gas-phase reaction Al(iBu)3 + NH3 → Al(iBu)2(NH2) + isobutane by PBE0-D3(BJ) (remark: not checked against measurements) → ΔrH(298 K) -97.3 kJ/mol, ΔS of reaction at T = 298 K and p = 1 bar 25 J/(mol K)
gas-phase reaction BCl3(NH2Me) → BCl3 + MeNH2 by a collision-limit estimate on ωB97M(2)//PBE0-D3(BJ) (remark: not checked against measurements) → common logarithm of an upper bound on the high-pressure-limit rate constant in s⁻¹ at 200 °C 4.3, common logarithm of an upper bound on the high-pressure-limit rate constant in s⁻¹ at 300 °C 6.7, common logarithm of an upper bound on the high-pressure-limit rate constant in s⁻¹ at 400 °C 8.4
a-SiO2 (4.1 OH/nm²), inhibitor layer of 1,2,4-triazole (bound by triazole + OH* → C2H2N3* + H2O), 1.45 nm² surface unit cell by rev-vdW-DF2//r2SCAN+rVV10 (remark: r2SCAN+rVV10 missed its lab check on layers' densities and losses; one patch of a glass that a learned potential made; the full layer is unfavourable at 200 °C and 100 Pa; the slab has a lower form; this layer may not form) → full-layer coverage, until sites run out or further molecules gain over 0.7 eV less than the first 3.4 molecules per nm²
3R-MoS2 (space group R3m), C on Mo's site by r2SCAN+rVV10 → Bader charge of the C atom in charge state 0 -0.28 e, Bader charge of the C atom in charge state -1 -0.27 e, Bader charge of the C atom in charge state -2 -0.27 e
the gas-phase dissociative ionization e⁻ + CF3COF → CF3CO + F⁺ + 2 e⁻, parent molecule: trifluoroacetyl fluoride by ωB97M-V//ωB97X-D3(BJ) → thermochemical threshold E_th(0 K) 22.53 eV
Ru (space group Fm-3m), Ni_Ru at the (111) intrinsic stacking fault by r2SCAN meta-GGA (remark: not checked against measurements) → segregation energy at the site closest to the fault plane (negative = bound) 0.221 eV, segregation energy at the lowest-energy site near the fault (negative = bound) -0.033 eV
ZrCuGe (space group Pnma), r2SCAN structure, axes b < a < c by LAK → Sharvin conductance per unit area through the (111) plane 0.359 ×10¹⁵ S/m²
HfSiO4 (space group I4_1/amd), silicon on the hafnium site (Si(Hf)), charge 0, Cs symmetry, local vibrational mode: the highest of 4, mostly of atoms other than the defect's Si, in a phonon gap by r2SCAN meta-GGA (remark: the structure may be metastable in r2SCAN) → mode kinetic energy fraction on the 2nd-largest contributor of 3 nearby Si atoms 0.03, fraction of the mode's kinetic energy on a nearby Si atom (3rd largest contribution among 3 such atoms) 0.02
otherwise uncovered (10-10) surface of GaN, reaction In(CH3)2* → InCH3* + CH3* (decomposition of an adsorbed fragment; the group's CH3 moves to a surface Ga atom that is three or more bonds from its site, and its In atom bonds to a surface N atom that is two bonds from its site) at two bonded surface atoms (Ga-H and N-In(CH3)2), surface cell area 1.32 nm² by transition-state theory on r2SCAN+rVV10 (remark: this method missed its lab check on barriers; the surface rearranged as it relaxed) → log10 of the rate constant in s⁻¹ at 700 °C 11.6, log10 of the rate constant in s⁻¹ at 900 °C 11.7, log10 of the rate constant in s⁻¹ at 1100 °C 11.8
single Al atom on freestanding 1H-MoSe2 monolayer with one Se vacancy in the top Se layer, adsorbed from below by r2SCAN+rVV10 (remark: this method missed its lab check) → z − z_mid, with z_mid the mid-plane of the sheet -3.42 angstrom
amorphous multicomponent oxide with In, Ga and Zn cations in a mole ratio of 1:1:4, O atom (bonded to 1 Ga and 2 Zn; 2.83 Å from the defect) at an O vacancy holding two H (charge 0; as two H on metals; the missing O was bonded to 1 In and 3 Zn; nearest metals Zn at 1.9 Å, Zn at 2.1 Å, Zn at 2.3 Å, In at 2.6 Å and Zn at 3.1 Å) by HSE06 on r2SCAN geometries (remark: such values missed their lab check; a learned potential made the glass) → ¹⁷O quadrupolar coupling constant C_Q 4.18 MHz
tetragonal (P42/nmc) ZrO2 with Al on 6.25% of the cation sites and V on 6.25% of the cation sites, stress-free, one quasi-random Zr28Al2V2O64 cell by DFT (PBEsol) (remark: not checked against measurements; the tetragonal cell is distorted, and is tetragonal only on average) → shortest edge length of the pseudo-cubic unit cell 5.056 angstrom, intermediate pseudo-cubic cell parameter 5.070 angstrom, longest pseudocubic lattice constant 5.196 angstrom